Simulation summary

The (001) surface of rutile HfO2 (P42/mnm) (11.2 Å film) was studied in WC, where its electron affinity equals 1.93 eV. Measurements on HfO2 (phase not stated) find an electron affinity of 2.7 eV.
Within PBEsol, the Cd4HgSSe4 (11-20) surface (R3m) (6.4 Å film) is found to have an electron affinity of 4.27 eV.
Within SCAN, an ultrathin sheet of molybdenum ditelluride is found to have an electron affinity of 3.82 eV.
The (10-10) surface of 4H-SiC (P63mc) (8.0 Å film, hydrogen-capped) was studied in LDA, where its electron affinity equals 2.19 eV.
Within LDA, the wurtzite SiGe (11-20) surface (P63mc) (7.8 Å film, hydrogen-capped) is found to have an electron affinity of 3.34 eV.
the α-cristobalite germanium dioxide (001) surface (9.0 Å film) was studied in LAK, where its electron affinity equals 5.90 eV.
the InGaAl2P4 (010) surface (Cm) (3.9 Å film) was studied in r²SCAN, where its electron affinity equals 3.67 eV.
the Li2TaNbO6 (11-20) surface (R-3) (10.3 Å film) was studied in HSE06@PBE, where its electron affinity equals 3.13 eV.
the beta-silicon nitride (0001) surface (5.8 Å film) was studied in r²SCAN, where its electron affinity equals 3.70 eV. As measured, Si3N4 (amorphous) has an electron affinity of 2 eV.
Within HSE06@PBE, the (001) surface of GaAlS3 (C2/m) (6.9 Å film) is found to have an electron affinity of 4.49 eV.
the wurtzite zinc sulfide (11-20) surface (7.7 Å film) was studied in r²SCAN, where its electron affinity equals 3.21 eV. When ZnS (phase not stated) is measured, the electron affinity is 3.9 eV (300 K).
A (10-10)-oriented film of cadmium selenide (about 8 Å thick, with Te for the outermost Se) was studied in SCAN, where its electron affinity equals 4.06 eV.
the SnSiO4 (010) surface (Pc) (10.7 Å film) was studied in PBEsol, where its electron affinity equals 5.25 eV.
An ultrathin sheet of Sn2S3Se (Pm) (2 layers) was studied in LDA, where its electron affinity equals 5.75 eV.
the Al4N3F3 (100) surface (C2) (16.2 Å film) was studied in PBE0@PBE, where its electron affinity equals 2.40 eV.
An ultrathin sheet of Al2SeS was studied in LDA, where its electron affinity equals 4.10 eV.
the rock-salt sodium fluoride (001) surface (Fm-3m) (11.6 Å film) was studied in SCAN, where its electron affinity equals 0.65 eV.
the Ca2NI (11-20) surface (R-3m) (5.6 Å film) was studied in LDA, where its electron affinity equals 2.81 eV.
Within PBE, the (001) face of low cristobalite (silica) (8.8 Å film) is found to have an electron affinity of 4.35 eV. In the lab, SiO2 (amorphous) shows an electron affinity of 0.9 eV (298 K).
A sheet of BiSb3Se4Te2 (Pm) (2 layers) was studied in r²SCAN+D3(BJ) (remark: doubtful), where its electron affinity equals 4.71 eV.
A (001) film of CsI (about 12 Å thick, with Rb for the outermost Cs) was studied in HSE06@PBE, where its electron affinity equals 1.68 eV.
A sheet of Bi3SbTe6 (Cm) (1 layer) was studied in HSE06@PBE, where its electron affinity equals 4.10 eV.
Within r²SCAN, an ultrathin sheet of W2SeTe3 (remark: doubtful) is found to have an electron affinity of 4.49 eV.
the silicon disulfide (001) surface (Pa-3) (5.7 Å film) was studied in HSE06 (remark: doubtful: the cells may differ in a second way, such as a distortion that only some of them made, so their differences needn't come from the stated change), where its electron affinity equals 4.91 eV.